Fe3Co4 in I4/mmm, (001) surface by DFT-r2SCAN → work function 4.0 eV
1:2 ordered perovskite Ba3CoNb2O9, (0001) surface by DFT-r2SCAN → surface energy 1.0 J/m²
tetragonal Ta2CoAl8 in #123, (113) surface, spin-restricted by DFT-r2SCAN → surface energy 1.2 J/m²
tetragonal CaAg2GeS4 in #111, temperature: 600, carriers: electrons, doping: 19 by DFT-r2SCAN → longitudinal modulus, as AMSET was given it 66 GPa
tetragonal Cu2CdSnTe4 in #121 by r2SCAN+rVV10 → density 6.07 g/cm³, energy above competing phases 12 meV/atom, cohesive energy 3.13 eV/atom [experiment: density 6.1318 g/cm³ (tetragonal, calculated from lattice parameters, X-ray diffraction)]
stannite CuZn2GaS4 by DFT-HSE06 → theoretical band gap 2.6 eV
rhombohedral ZrTiN2 in #166 by r2SCAN, with independent particles → film's extinction coefficient k at 193 nm 1.79, film's refractive index n at 193 nm 2.42, thickness for an optical density of 3 at 193 nm 58 nm
tetragonal AgHg2AlS4 in #82 by r2SCAN+rVV10 → volume 23 Å³ per atom
LiNbO3-type ZnSnO3 by Boltzmann equation in the hybrid HSE06 → share of the lattice thermal conductivity that is tunnelling between modes at 300 K by the Boltzmann equation in HSE06 5.53 %, ratio of the best direction's lattice thermal conductivity to the worst's at 300 K by the Boltzmann equation in HSE06 1.15, lattice thermal conductivity in its worst direction at 300 K by the Boltzmann equation in HSE06 7.32 W/(m K), mean width of the phonons, as a share of their frequency, at 300 K by the Boltzmann equation in HSE06 2.44 %, mean lattice thermal conductivity in HSE06 at 300 K 7.67 W/(m K)
hexagonal SnTaS2 in #194 by DFT-PBEsol → bulk modulus 83 GPa
Fe2CoAl in Immm by DFT-r2SCAN → largest atomic moment 2.70 μB, magnetisation 1.58 T, size of the spin polarisation at Fermi level 39 %, lead of parallel spins over the best other order 96 meV per magnetic atom
Ti2GaN MAX phase by DFT-r2SCAN → resistivity at 300 K of a square wire 8 nm wide in r2SCAN, with any correction for spin-orbit coupling 34.5 μΩ cm, Drude lifetime of the electrons at 300 K in r2SCAN, with any correction for spin-orbit coupling 15.7 fs, phonon-limited resistivity at 77 K by Ziman's formula in r2SCAN, with any correction for spin-orbit coupling 2.10 μΩ cm, plasma energy in r2SCAN, with any correction for spin-orbit coupling 3.77 eV, rise of the phonon-limited resistivity with temperature at 300 K 0.422 % per K, ratio of the highest to the lowest resistivity by direction in r2SCAN, with any correction for spin-orbit coupling 1.15